ZnMg$_{2}$O$_{3}$ (space group #164) was studied in r²SCAN, where its rms atomic displacement of magnesium per Cartesian direction at 0 K equals 0.047 Å, its rms atomic displacement of zinc per Cartesian direction at 0 K equals 0.040 Å and its rms atomic displacement of oxygen per Cartesian direction at 0 K equals 0.052 Å. MoKP$_{2}$O$_{7}$ (space group #14) was studied in r2SCAN+U and HSE06, where its high-frequency relative permittivity equals 2.70, its phonon contribution to the static permittivity equals 3.74, its optical refractive index equals 1.64, its n$_{max}$ − n$_{min}$ equals 0.037, its below-gap reflectance equals 0.059 and its electronic contribution to the polarizability equals 13.4 Å³ per formula unit. Free holes in Y$_{3}$PO$_{3}$ (space group #12) was studied in HSE06 + spin-orbit coupling, where its (PF/τ)_max (300 K) equals 20 ×10¹⁰ W/(m K² s), its (PF/τ)_max (600 K) equals 49 ×10¹⁰ W/(m K² s) and its (PF/τ)_max (900 K) equals 69 ×10¹⁰ W/(m K² s). AgInS2 (space group R-3m) was studied in r²SCAN, where its % change in a per 1% change in cell volume equals 0.29 and its percent change in lattice parameter c per 1% change in volume equals 0.43. C3H10Mn2N2Se2 (space group Cmc21) was studied in r2SCAN+rVV10, where its phonon cutoff frequency equals 3380 cm^-1, its zone-center wavenumber ν$_{LO}$ of the highest longitudinal mode equals 3380 cm^-1, its average phonon wavenumber equals 1125 cm^-1, its Debye temperature from the first moment of the phonon density of states equals 2159 K, its largest gap in the phonon spectrum equals 1333 cm^-1 and its ZPE equals 209.3 meV/atom. Within r²SCAN, GaLa$_{2}$SbO$_{7}$ (space group #74) (600 K) is found to have an intragrain lattice thermal conductivity along a for a grain size of 100 nm of 1.6 W/(m K), an intragranular κ$_{lat}$ along the b axis (grain size 100 nm) of 1.9 W/(m K) and a lattice contribution to the thermal conductivity along c within one grain of size 100 nm of 1.6 W/(m K). Within r²SCAN, β-silicon nitride is found to have a % change in a per 1% change in cell volume of 0.34 and a percent change in lattice parameter c per 1% change in volume of 0.31. Within r2SCAN + spin-orbit coupling, free holes in TiHf$_{3}$O$_{8}$ (space group #2) is found to have a thermoelectric power at 300 K and a carrier density of 1e+18 cm⁻³ of 690 μV/K, a thermoelectric power at 300 K and a carrier density of 1e+19 cm⁻³ of 492 μV/K, a thermoelectric power at 300 K and a carrier density of 1e+20 cm⁻³ of 296 μV/K and a thermoelectric power at 300 K and a carrier density of 1e+21 cm⁻³ of 112 μV/K.